crystal  space group  case  method  remark  result
cubic BiNiIn  F-43m, #216  -  TM  -  average DOS within approximately ±0.2 eV of the Fermi level 0.411 states/eV per atom; Fermi-surface average of v_F 7.517 10⁵ m/s
cubic ZnGe2  Fm-3m, #225  -  r2SCAN+rVV10  doubtful: the k-mesh, or the interpolation on it, may be too coarse  average DOS within approximately ±0.2 eV of the Fermi level 0.145 states/eV per atom
tetragonal AlSrN  P4/nmm, #129  -  PBEsol  -  average DOS within approximately ±0.2 eV of the Fermi level 0.193 states/eV per atom; G_VRH 41.87 GPa; Young's modulus (Voigt–Reuss–Hill average) 105.2 GPa; elastic stiffness c11 110.5 GPa; elastic stiffness c12 49.25 GPa; elastic stiffness c13 37.79 GPa
orthorhombic OsB2  -  -2% biaxial strain in the (001) plane  PBEsol  -  average DOS within approximately ±0.2 eV of the Fermi level 0.196 states/eV per atom; free-carrier plasma energy averaged over all directions 4.854 eV; directionally averaged resistivity–mean free path product 13.84 10⁻¹⁶ Ω m²; strain energy per atom 16.57 meV per atom; average of the two in-plane principal stresses (tension taken as positive) -15.37 GPa
Mg2Zr2Zn  I4/mmm  -  r2SCAN  -  average DOS within approximately ±0.2 eV of the Fermi level 0.648 states/eV per atom; free-carrier plasma energy averaged over all directions 3.714 eV; bare in-plane plasma frequency ω_p,ab 4.289 eV; free-carrier plasma energy in the c direction 2.143 eV; directionally averaged resistivity–mean free path product 15.92 10⁻¹⁶ Ω m²; ρ_0λ within the basal plane 11.77 10⁻¹⁶ Ω m²
Rh2ZnAl  Fm-3m  +1% uniaxial strain along [001]  SOGGA11  -  average DOS within approximately ±0.2 eV of the Fermi level 0.296 states/eV per atom; Fermi-surface average of v_F 7.415 10⁵ m/s; strain energy per atom 0.694 meV per atom; stress along the uniaxial loading direction (positive for tension) 1.873 GPa
cubic Cu4PtNb  F-43m, #216  -  PBEsol  -  average DOS within approximately ±0.2 eV of the Fermi level 0.603 states/eV per atom
cubic AgIrHfSc  F-43m, #216  on the lattice of ScHfIrRh  PBEsol  -  average DOS within approximately ±0.2 eV of the Fermi level 0.719 states/eV per atom; Fermi-surface average of v_F 4.136 10⁵ m/s; free-carrier plasma energy averaged over all directions 4.693 eV; directionally averaged resistivity–mean free path product 10.08 10⁻¹⁶ Ω m²
cubic AlSc3O  Pm-3m, #221  -  r2SCAN  -  average DOS within approximately ±0.2 eV of the Fermi level 0.662 states/eV per atom; G_VRH 68.76 GPa; Young's modulus (Voigt–Reuss–Hill average) 170.4 GPa; elastic stiffness c11 193.2 GPa; elastic stiffness c12 66.98 GPa; elastic stiffness c44 72.79 GPa
orthorhombic AlCuCoHf  Pmm2, #25  -  PBEsol  -  average DOS within approximately ±0.2 eV of the Fermi level 0.679 states/eV per atom; Fermi-surface average of v_F 3.597 10⁵ m/s; G_VRH 30.66 GPa; Young's modulus (Voigt–Reuss–Hill average) 86.02 GPa; free-carrier plasma energy averaged over all directions 4.555 eV; directionally averaged resistivity–mean free path product 10.43 10⁻¹⁶ Ω m²
trigonal Ga3LiSc2  P3m1, #156  -  r2SCAN+SOC  -  average DOS within approximately ±0.2 eV of the Fermi level 0.232 states/eV per atom
trigonal Ti3S2Se2Te2  P3m1, #156  -  HSE06+D3(BJ)  -  average DOS within approximately ±0.2 eV of the Fermi level 0.234 states/eV per atom
tetragonal Cd2Mg2Ca  I4/mmm, #139  -  PBEsol  -  average DOS within approximately ±0.2 eV of the Fermi level 0.559 states/eV per atom
monoclinic PtSnS2Te2  P2/m, #10  -2.4% uniaxial strain along [100]  HSE06+D3(BJ)  -  average DOS within approximately ±0.2 eV of the Fermi level 0.065 states/eV per atom
rhombohedral Zr2CdN  R3m, #160  -  rSCAN  -  average DOS within approximately ±0.2 eV of the Fermi level 0.477 states/eV per atom; Fermi-surface average of v_F 3.925 10⁵ m/s
β-ZrSi  -  +2% biaxial strain in the (010) plane  HISS  -  average DOS within approximately ±0.2 eV of the Fermi level 0.222 states/eV per atom; strain energy per atom 15.54 meV per atom; average of the two in-plane principal stresses (tension taken as positive) 6.870 GPa
trigonal WNbSe3Te  P3m1, #156  -  LDA  -  average DOS within approximately ±0.2 eV of the Fermi level 0.732 states/eV per atom
Ti2Sn  P63/mmc  -  LDA  -  average DOS within approximately ±0.2 eV of the Fermi level 0.591 states/eV per atom
hexagonal Ga3Co2Nb3  P-62m, #189  -  PBEsol  -  average DOS within approximately ±0.2 eV of the Fermi level 0.656 states/eV per atom; spin polarization ratio near the Fermi energy 2.49 %; G_VRH 75.42 GPa; Young's modulus (Voigt–Reuss–Hill average) 197.9 GPa; elastic stiffness c11 267.3 GPa; elastic stiffness c12 109.6 GPa
rhombohedral Al3GaNb2  R-3m, #166  on the lattice of Hf2GaAl3  HSE06  -  average DOS within approximately ±0.2 eV of the Fermi level 0.524 states/eV per atom
tetragonal AuIrPdTi  I-4m2, #119  on the lattice of TiPdNiAu  HSE06  -  average DOS within approximately ±0.2 eV of the Fermi level 0.333 states/eV per atom; Fermi-surface average of v_F 6.011 10⁵ m/s
trigonal YSr2S3  P-3m1, #164  on the lattice of Ca2YS3  PBEsol  -  average DOS within approximately ±0.2 eV of the Fermi level 0.207 states/eV per atom; free-carrier plasma energy averaged over all directions 3.637 eV; bare in-plane plasma frequency ω_p,ab 4.230 eV; free-carrier plasma energy in the c direction 1.975 eV; directionally averaged resistivity–mean free path product 27.31 10⁻¹⁶ Ω m²; ρ_0λ within the basal plane 20.29 10⁻¹⁶ Ω m²
tetragonal InPd2Ti  P4/mmm, #123  -  optB86b-vdW  -  average DOS within approximately ±0.2 eV of the Fermi level 0.591 states/eV per atom; Fermi-surface average of v_F 3.359 10⁵ m/s
orthorhombic NiRuTiW  Pmmm, #47  -  r2SCAN  -  average DOS within approximately ±0.2 eV of the Fermi level 0.884 states/eV per atom; Fermi-surface average of v_F 4.315 10⁵ m/s; free-carrier plasma energy averaged over all directions 6.234 eV; directionally averaged resistivity–mean free path product 6.305 10⁻¹⁶ Ω m²
Ir3Au  Cmmm  -  TM  -  average DOS within approximately ±0.2 eV of the Fermi level 1.420 states/eV per atom; Fermi-surface average of v_F 3.482 10⁵ m/s
orthorhombic Ti2GeSi2  Immm, #71  -  PBEsol  -  average DOS within approximately ±0.2 eV of the Fermi level 0.309 states/eV per atom; G_VRH 90.98 GPa; Young's modulus (Voigt–Reuss–Hill average) 222.7 GPa; free-carrier plasma energy averaged over all directions 2.510 eV; directionally averaged resistivity–mean free path product 31.28 10⁻¹⁶ Ω m²; polycrystalline Poisson's ratio ν (Hill average) 0.224
tetragonal TaScP2  I4_1/amd, #141  -  r2SCAN  -  average DOS within approximately ±0.2 eV of the Fermi level 0.464 states/eV per atom
FeB-type TiSi  Pnma  -0.5% biaxial strain in the (001) plane  LAK  -  average DOS within approximately ±0.2 eV of the Fermi level 0.269 states/eV per atom
tetragonal GaAg2SrS4  I-42m, #121  -  PBEsol  -  average DOS within approximately ±0.2 eV of the Fermi level 0.334 states/eV per atom
tetragonal SnZnNiCo  I-4m2, #119  on the lattice of CoNiZnGe  HSE06  -  average DOS within approximately ±0.2 eV of the Fermi level 0.173 states/eV per atom; spin polarization ratio near the Fermi energy 14.42 %; maximum local spin moment 1.463 Bohr magnetons
tetragonal ZnNiPtTi  I-4m2, #119  -  mBEEF  -  average DOS within approximately ±0.2 eV of the Fermi level 0.371 states/eV per atom; Fermi-surface average of v_F 2.068 10⁵ m/s
tetragonal Ru2YbP2  I4/mmm, #139  -  WC  -  average DOS within approximately ±0.2 eV of the Fermi level 0.766 states/eV per atom